Compound & Symmetry & System & Theory & Remark & Result & measured \\
\hline
CsCl-type CdO & - & - & HSE06 hybrid DFT & - & energy of formation -0.6 eV per atom & CdO (monteponite, Fm-3m): formation enthalpy = -258.2 kJ/mol \\
wolframite-type MgWO$_{4}$ (010) & - & against: Si & HSE06, as a correction to r2SCAN+rVV10 & - & ionisation energy by HSE06 8.04 eV; electron affinity by HSE06 3.17 eV & - \\
Fe7Sc(PO4)8 & P1 & - & r2SCAN+U & - & bulk modulus 6 GPa & - \\
Ce$_{4}$Si$_{3}$S$_{12}$ (11-20) & R3c & - & r2SCAN meta-GGA & - & adsorption energy of whole H2 in r2SCAN -0.15 eV & - \\
hexagonal elpasolite Cs$_{2}$NaAlF$_{6}$ & R-3m & - & an optimally tuned hybrid (PBE-based, with a spin-orbit correction) & - & calculated excess of the least direct gap over the band gap, by the optimally tuned hybrid 0.00 eV & - \\
Nb$_{6}$InBi (100) & Pm-3 & - & r2SCAN meta-GGA & on the Nb side of (100), with the saddle 0.71 eV below the gas & barrier to splitting gaseous H2O in r2SCAN 0.00 eV & - \\
melilite-type Y$_{2}$Be$_{2}$SiO$_{7}$ & - & - & r2SCAN meta-GGA & - & density 4.42 g/cm³; energy above competing phases -18 meV/atom; cohesive energy 6.80 eV/atom & density = 4280 kg/m³ \\
SrSc$_{17}$B$_{36}$ & R-3m & - & r2SCAN meta-GGA & - & density 3.71 g/cm³; energy above competing phases 65 meV/atom; cohesive energy 6.24 eV/atom; states at Fermi level 0.27 per eV per atom & - \\
wolframite-type MgMoO4 & P2/c & - & r2SCAN+U & - & density 4.69 g/cm³; energy above competing phases -45 meV/atom & - \\
HfTi2O6 & C2/m & - & r2SCAN meta-GGA & - & density 5.95 g/cm³; energy above competing phases 62 meV/atom; cohesive energy 7.06 eV/atom & - \\
U$_{3}$Ni$_{3}$Sn$_{4}$ & I-43d & - & r2SCAN meta-GGA & - & density 10.78 g/cm³; energy above competing phases -13 meV/atom; cohesive energy 4.70 eV/atom; states at Fermi level 0.95 per eV per atom & - \\
NdNi₆Ge₄ & P6̄m2 & (303̄1) face, spin-restricted & r2SCAN meta-GGA & - & surface energy 1.5 J/m² & - \\
Ba2Y2O5 & Ima2 & - & r2SCAN meta-GGA & - & net moment 0.0 μB per atom & - \\
Ni$_{2}$BeSi (110) & Fm-3m & - & RPA, on RPBE's structures & - & adsorption energy of H in the RPA -0.48 eV; adsorption energy of CO in the RPA -0.77 eV; adsorption energy of H less that of CO in the RPA 0.29 eV & - \\
Mg$_{3}$RhSn (041) & Cmcm & - & r2SCAN meta-GGA & - & surface energy 1.0 J/m² & - \\
ScNiSi & Pnma & - & r2SCAN+rVV10 & - & calculated band gap 0.0 eV & - \\